Computed values

1. α-quartz SiO2(0001) surface with 9.7 geminal silanols/nm², band of the antisymmetric Hf-Cl stretch of Cl bonded to Hf (2 modes per cell) at the reacting site after the step O-H* + HfCl4 → O-HfCl3* + HCl, A_cell = 1.4 nm²: r2SCAN+rVV10 (remark: such values missed their lab check in r2SCAN+rVV10; the product may have lower forms; less sure, as it couples to atoms that were held) intensity-weighted centroid of the harmonic frequencies 368 cm-1, ν̃_harm with H replaced by ²H 367 cm-1